DFT results

We ran PBEsol on LiTiRhSn [F-43m] and found that its formation enthalpy is -0.7 eV per atom.
When RbZnSb [P63/mmc] is calculated with PBEsol, the formation enthalpy is -0.4 eV per atom.
We ran LDA on Ba2TiTaO6 [P4/mmm] (remark: doubtful: it includes the strain energy of another functional's geometry) and found that its formation enthalpy is -3.4 eV per atom.
We ran MS0 on La4ZnIn [P4/mmm] (remark: doubtful: it includes the strain energy of another functional's geometry) and found that its formation enthalpy is -0.3 eV per atom.
When ScPt2Sn [I4/mmm] is calculated with HSE06 (remark: doubtful: it includes the strain energy of another functional's geometry), the formation enthalpy is -1.1 eV per atom.
When Ag2InAlTe2Se2 [P1] is calculated with HSE06, the formation enthalpy is -0.5 eV per atom.
We ran r²SCAN+rVV10+SOC on RhCu2Al2 [Cm] and found that its formation enthalpy is -0.5 eV per atom.
We ran rMS-RPBEl on ordered Zn0.25Cd0.5Hg0.25Se [Pmm2] and found that its formation enthalpy is -0.5 eV per atom.
We ran r2SCAN on HfRh4Zn2Al [P4/mmm] and found that its formation enthalpy is -0.9 eV per atom.
When ordered Cs0.5Rb0.5K0.75Na0.25S [Fmm2] is calculated with MACE-MPA-0+D3(BJ) (machine-learned potential), the formation enthalpy is -1.1 eV per atom.
We ran BEEF-vdW on ScAgTe2 [P-3m1] and found that its formation enthalpy is -0.8 eV per atom.
We ran PBEsol on RbNbS3 [Cmc21] and found that its formation enthalpy is -1.1 eV per atom.
We ran LDA on ordered Si1.5Ge1.5N4 [Cc] (remark: doubtful: it includes the strain energy of another functional's geometry) and found that its formation enthalpy is -1.0 eV per atom.
When Ca2ZnAl [Cmcm] is calculated with r²SCAN+D3(BJ)-ATM, the formation enthalpy is -0.3 eV per atom.
When Mo5Ru [P4/mmm] is calculated with PET-MAD-S 1.6 (machine-learned potential), the formation enthalpy is 0.1 eV per atom.
We ran PET-OMat-S (machine-learned potential) on CeAu2Mg [Fm-3m] and found that its formation enthalpy is -0.7 eV per atom.
We ran optPBE-vdW on MgHg5Se4Te2 [P3m1] and found that its formation enthalpy is -0.3 eV per atom.
We ran LDA on ordered Ba0.5Sr0.5N3Cl [Pm] (remark: doubtful: it includes the strain energy of another functional's geometry) and found that its formation enthalpy is -1.2 eV per atom.
We ran HSE06 on MoCu2Ag [P4/mmm] (remark: doubtful: it includes the strain energy of another functional's geometry) and found that its formation enthalpy is 0.3 eV per atom.
When CuMn2As2O8 [P-1] is calculated with r2SCAN, the formation enthalpy is -1.5 eV per atom.
When ordered Ga0.8Al0.2P [R3m] is calculated with r2SCAN, the formation enthalpy is -0.6 eV per atom.
We ran HSE06 on Co4Cu5 [I4/mmm] and found that its formation enthalpy is 0.0 eV per atom.
We ran BEEF-vdW on TiNbRu3Al [Amm2] and found that its formation enthalpy is -0.7 eV per atom.
When GeSc2Te4 [R3m] is calculated with optB88-vdW, the formation enthalpy is -0.9 eV per atom.
When Hf2SnVO8 [Cmm2] is calculated with r2SCAN, the formation enthalpy is -2.9 eV per atom.
We ran r2SCAN on Al2Si [P4/nmm] and found that its formation enthalpy is 0.2 eV per atom.
We ran TM on V5Sn [Cmmm] (remark: doubtful: it includes the strain energy of another functional's geometry) and found that its formation enthalpy is -0.1 eV per atom.
When KNaCdSn [F-43m] is calculated with PET-OMat-S (machine-learned potential), the formation enthalpy is -0.1 eV per atom.
When LaAu5 [P4/mmm] is calculated with PBEsol, the formation enthalpy is -0.3 eV per atom.
When ordered SnPtS2Te0.5Se1.5 [Cm] is calculated with r²SCAN+rVV10 (remark: doubtful: it includes the strain energy of another functional's geometry), the formation enthalpy is -0.5 eV per atom.
When PdAuZn [I4mm] is calculated with MS-PBEl, the formation enthalpy is -0.4 eV per atom.
When CrPd2Ni3P3 [Amm2] is calculated with rVV10, the formation enthalpy is -0.4 eV per atom.